Computed values

PBE0@PBE predicts that ZrSi₂O₆ [C222] has a theoretical band-gap energy of 7.54 eV.

DFT-HSE06 predicts that an isolated sheet of tin monosulfide has a theoretical min. direct gap of 1.939 eV.

DFT (LDA) predicts that ordered NiGe₀.₅Si₀.₅ [Cm] has an enthalpy of formation of -0.49 eV per atom.

DFT-PBE gives ordered Ge₀.₅Si₀.₅O₂ [P2₁/c] a lattice parameter along the a axis of 5.170 Å, a lattice parameter b of 4.371 Å, a lattice parameter c of 5.170 Å, a density of 5.139 g/cm3, an average nearest-neighbor distance of 1.796 Å and a ∠(a, c) of the conventional cell of 114.4 degrees.

DFT-PBEsol gives Y₃Sc₃InN₇ [R3m] (-1.5% (0001) biaxial strain) an E_strain of 7.965 meV per atom and an average of the two in-plane principal stresses (tension taken as positive) of -6.628 GPa.

DFT-PBEsol gives V₂RuCoSi₂ [R3̄m] an enthalpy of formation of -0.14 eV per atom.

DFT-PBEsol gives HfV₃N₄ [Cmmm] (remark: doubtful: it includes the strain energy of another functional's geometry) an enthalpy of formation of -1.32 eV per atom.

DFT-PBEsol gives spinel zinc chromite (+1.2% (001) biaxial strain) (remark: not the ground state) a largest on-site spin moment of 2.396 Bohr magnetons, an E_strain of 2.247 meV per atom and an average of the two in-plane principal stresses (tension taken as positive) of 3.043 GPa.

DFT-PBEsol gives GaAl2P2N [P3m1] a bulk elastic modulus of 103 GPa.

PBE+D3(BJ) predicts that AlNbN₂Br₂ [Pm] (+1% (100) biaxial strain) has a volume per atom of 17.5 Å3/atom.

DFT (LDA) predicts that CsTlF₂ [P4/mmm] has a volume per atom of 22.1 Å3/atom.

Measurements on As2Te3 (C2/m) find a band gap of 1.0 eV (298 K). PBE+rVV10L gives As2Te3 [C2/m] a theoretical min. direct gap of 0.433 eV.

MACE-MPA-0 (machine-learned potential) predicts that Cd₄SbB₃O₁₀ [Cm] (-1% (010) biaxial strain) has an E_strain of 1.285 meV per atom and an average of the two in-plane principal stresses (tension taken as positive) of -1.641 GPa.

DFT-r2SCAN predicts that Cd₂SnMgO₄ [P4mm] (10 GPa) has a volume per atom of 12.7 Å3/atom.

PET-OMat-S (machine-learned potential) gives B₄PSb₃ [Amm2] an enthalpy of formation of 0.29 eV per atom.

PBE+D3(BJ) gives an isolated sheet of ordered Hg₀.₅Zn₀.₅Br₂ an ionisation energy of 6.92 eV.

rev-vdW-DF2 gives Ge₄SSeTe₂ [Pm] (4.5 GPa) (remark: doubtful) a lattice parameter along the a axis of 4.237 Å, a lattice parameter b of 3.919 Å and a longest Te bond length in the first coordination shell of 2.801 Å.

DFT-PBEsol gives MoW [Cmm2] a density of 14.95 g/cm3, an average nearest-neighbor distance of 2.714 Å, a lattice parameter along the a axis of 3.145 Å, a lattice parameter b of 4.457 Å, a lattice parameter c of 13.30 Å and a Mo-site bond distance averaged over the first neighbor shell of 2.861 Å.

revTPSS gives ordered W₀.₂₅Mo₀.₇₅O₂ [P2/m] a theoretical band-gap energy of 0.00 eV.

DFT-HSE06 gives CuAsPCl [P3m1] a theoretical min. direct gap of 1.292 eV.

GW (G0W0@PBE) gives ordered Cd₀.₅Zn₀.₅F₂ [Cmmm] (9 GPa) a theoretical band-gap energy of 6.21 eV.

HSE06@PBE predicts that Mo4S5Se3 [P3m1] has a theoretical min. direct gap of 1.350 eV.

SevenNet-l3i5 (machine-learned potential) gives NaAgO [P4/mmm] a polycrystalline shear modulus in the Voigt-Reuss-Hill approximation of 27.28 GPa, a modulus of elasticity (Hill average) of 69.81 GPa, an elastic stiffness c11 of 66.74 GPa, an elastic stiffness c12 of 30.28 GPa, an elastic stiffness c13 of 24.78 GPa and an elastic stiffness c33 of 241.3 GPa.

DFT-PBEsol gives a sheet of BaSn3O4 an enthalpy of formation of -1.56 eV per atom.